Simulation summary

HfZrS<sub>3</sub>O (Amm2, No. 38) was studied in SevenNet-l3i5 (machine-learned potential), where its volume equals 19.9 Å³/atom.
Within DFT (PBEsol), a sheet of Fe<sub>2</sub>PCl (uniaxially strained by +1% along a shortest lattice vector) (remark: doubtful: the cells may differ in a second way, such as a distortion that only some of them made, so their differences needn't come from the stated change) is found to have a mean distance to the nearest neighbour of 2.296 Å, a height between the outermost atoms of 3.196 Å, a shortest distance from Fe to its first shell of neighbours of 2.267 Å, a longest distance from Fe to its first shell of neighbours of 2.392 Å and a transverse strain in the plane of -2.933 %.
Co<sub>3</sub>NiCu<sub>4</sub> (C2, No. 5) was studied in MACE-MPA-0 (machine-learned potential), where its lowest optical phonon at the zone centre (negative if imaginary) equals 112.5 cm⁻¹.
Ga<sub>2</sub>NP (P3m1, No. 156) was studied in MACE-MPA-0+D3(BJ) (machine-learned potential), where its volume equals 15.5 Å³/atom.